{"formula": "C₇H₅As", "sg": "Pc, #7", "xc": "TASK", "remark": "doubtful", "mh* (harmonic average over directions) [m₀]": 2.753}
{"formula": "LaScAl2O6", "sg": "P4/mmm", "case": "+1.5% shear strain between [100] and [001]", "xc": "LDA", "mh* (harmonic average over directions) [m₀]": 0.745}
{"formula": "PbGeTeO6", "sg": "P-6c2", "case": "on the lattice of BaGeTeO6", "xc": "mBJ", "mh* (harmonic average over directions) [m₀]": 0.795}
{"formula": "C₁₀Br₈N₂", "sg": "P2₁/c, #14", "case": "P = 1 GPa", "xc": "HSE06+D3(BJ)", "remark": "doubtful", "mh* (harmonic average over directions) [m₀]": 2.671}
{"formula": "BaSr₂CaS₄", "sg": "Cmmm, #65", "xc": "r²SCAN", "mh* (harmonic average over directions) [m₀]": 0.570}
{"formula": "In₂GaAlN₄", "sg": "Imm2, #44", "case": "+2% (001) biaxial strain", "xc": "PBEsol+D3", "mh* (harmonic average over directions) [m₀]": 0.697}
{"formula": "In₂SnF₄", "sg": "I4/mmm, #139", "xc": "HLE17", "mh* (harmonic average over directions) [m₀]": 1.377, "median energy of optical transitions [eV]": 4.905}
{"formula": "InAs₇O₁₂", "sg": "P1, #1", "xc": "rev-vdW-DF2", "remark": "doubtful", "mh* (harmonic average over directions) [m₀]": 2.813}